When ScHfCo2 (space group P4/mmm) is calculated with DFT-r2SCAN, the E_form is -0.4 eV/atom.

We ran DFT-HSE06 on the (101) facet of SrCa3Zn2 (space group P4/mmm) (14.3 Å film) and found that its calculated Eg is 0.0 eV.

We ran DFT-r2SCAN on the (101) surface of PtNi5 (space group P4/mmm) (12.5 Å film) and found that its D(E) averaged from about 0.2 eV below to about 0.2 eV above EF is 0.941 states/eV per atom, its spin polarization near the Fermi level is -64.97 % and its largest single-site spin moment (m_max) is 0.985 μB.

We ran mBJ on substitutional barium on the hafnium site in scheelite hafnium germanate (1 in 4) and found that its calculated largest spacing between adjacent energy levels near the Fermi level is 4.577 eV and its calculated energy gap between occupied and unoccupied states is 0.101 eV.

When a slab model of the (001) surface of Fe2Pd6Ag (about 8 Å thick (on the ordered crystal's own axes), with Co for the outermost Fe) is calculated with DFT-HSE06, the D(E) averaged from about 0.2 eV below to about 0.2 eV above EF is 0.280 states/eV per atom, the spin polarization near the Fermi level is -17.87 % and the largest single-site spin moment (m_max) is 2.603 μB.

We ran DFT-PBEsol on MgHg2ZnS4 (space group P3m1) and found that its modulus of rigidity (Hill average) is 18.55 GPa, its Hill-averaged Young's modulus is 50.61 GPa, its elastic stiffness constant C11 is 85.43 GPa and its elastic stiffness constant C12 is 50.77 GPa.

We ran DFT-HSE06 on the (100) facet of Mg3ZnO4 (space group P4/nmm) (6.0 Å film) and found that its calculated Eg is 2.8 eV.

We ran r²SCAN+SOC on the (001) facet of SrIn2Bi (space group Pmmn) (15.2 Å film) (remark: doubtful: it includes the strain energy of another functional's geometry) and found that its surface energy per unit area is 0.5 J m-2.

We ran r²SCAN+D3(BJ) on the (100) facet of CuAsSe2 (space group Pna21) (11.4 Å film) and found that its surface energy per unit area is 0.2 J m-2.

We ran DFT-PBEsol on Ta3Nb4Rh (space group P4/mmm) and found that its E_form is -0.1 eV/atom.

We ran DFT-PBEsol on SrMgCu2Ga2 (space group P-3m1) and found that its frequency of the lowest Γ-point optical mode (negative values denote imaginary frequencies) is 89.14 cm-1.

When the (100) surface of TiVW (space group P4/nmm) (9.3 Å film) is calculated with DFT-HSE06, the vacuum work function is 3.8 eV.